DFT results

Task: estimate the PBEsol on r²SCAN+rVV10 geometries result for a polar o-phase (Pca21) HfO2 (001) film with 6 layers of metal ions and vacuum on both sides (polar axis c, with 2 × (OH⁻ added on the positive face and H⁺ added on the negative face) per 26 Å² cell, faces named by its polarization as cut) (remark: not checked against measurements).
Answer: E_rel of the parent crystal (reference: bulk monoclinic P21/c) 60.0 meV per cation

Q: What does HSE06 on r²SCAN+rVV10 geometries give for a vacuum-separated ZrO2 (001) slab containing 2 cation planes and constructed from the nonpolar orthorhombic structure (space group Pbcn) (Miller indices referred to a 5.0 × 5.6 × 5.2 Å cell, clean surface) (remark: not checked against measurements)?
A: The E_rel of the parent crystal (reference: bulk monoclinic P21/c) is 112.1 meV per cation.